Computed values

* vitreous Ga2O3, one Kr atom, at one cell's bottleneck, in a ring of 6 Ga and 6 O atoms, centred 1.69 Å from the nearest atom of the undisturbed glass, closest contact Kr to O 2.55 Å, at the transition state: r²SCAN+rVV10 (remark: a learned potential made the glass; bonds of the glass change) q_Bader(Kr) 0.01 e, largest shift in position of a host atom 1.20 Å, strain energy E_strain of the host glass 2.92 eV, residual strain energy after gas removal 0.56 eV
* vitreous SnO2, one Kr atom, at one cell's lowest site, centred 2 Å from the nearest atom of the undisturbed glass, closest contact Kr to O 2.74 Å, at rest: r²SCAN+rVV10 (remark: a learned potential made the glass; bonds of the glass change) q_Bader(Kr) 0.02 e, largest shift in position of a host atom 1.47 Å, strain energy E_strain of the host glass 1.54 eV, residual strain energy after gas removal 1.03 eV